Task: estimate the DFT-r2SCAN result for TaTi3 (Fm-3m) (remark: doubtful: the cell and its end members may not have kept one structure).
Answer: mixing enthalpy (reference states: Ta and Ti, both in space group Im-3m) -10.68 meV/atom